formula  symmetry  system  theory  remark  smallest-magnitude principal value of the ⁷³Ge hyperfine tensor [MHz]  ⁷³Ge principal hyperfine coupling constant of intermediate magnitude [MHz]  principal ⁷³Ge HFCC of greatest magnitude [MHz]
alpha-Ge  -  substitutional Bi adjacent to substitutional P, at the measured lattice, charge +1, spin 1/2, about Cs symmetry, nucleus: Ge with 4 Ge at 2.44 to 2.45 Å, 5.95 Å from the atom with the most spin, mean of 2 alike  HSE06  this charge is never the stable one; the isotropic part lacks core polarization  -11.8  -12.0  -13.0
zinc-blende SiGe  F-43m  Au on Si's site, an ordered alloy, charge 0, spin 1/2, about Cs symmetry, nucleus: Ge with 3 Si at 2.35 to 2.43 Å and 1 Au at 2.47 Å, 3.9 Å from the atom with the most spin  HSE06  not the lowest state that a search found; the ground state is unsure; sensitive to the k-mesh; rough, as it's sensitive to the k-mesh; the isotropic part lacks core polarization  19.6  20.3  35.5
argutite (GeO2)  -  Ge-site Si adjacent to a vacant Ge site, charge -3, spin 1/2, about C1 symmetry, nucleus: Ge with 6 O at 1.86 to 1.91 Å, 4.37 Å from the atom with the most spin  HSE06  the isotropic part lacks core polarization  0.66  0.75  0.76